compound; symmetry; system; functional; remark; formation enthalpy [eV]
In5Ga2As7; P1, #1; neutral gallium antisite on the indium site (site 5 of 5), supercell size: 28 atoms, reference: pure elements; DFT-PBEsol; -; -0.18
ZrZnInAl; Pmmm, #47; neutral indium-site vacancy, supercell size: 32 atoms, reference: pure elements; DFT-PBEsol; -; 1.51
LaHf2Ir2; I4/mmm, #139; neutral hafnium antisite on the lanthanum site, supercell size: 25 atoms, reference: pure elements; r2SCAN+SOC; doubtful: it includes the strain energy of another functional's geometry; 1.77
ordered Sn0.8Ge0.2Te; C2/m, #12; neutral tin antisite on the tellurium site (site 2 of 3), supercell size: 30 atoms, reference: pure elements; rSCAN; doubtful: it includes the strain energy of another functional's geometry; 1.20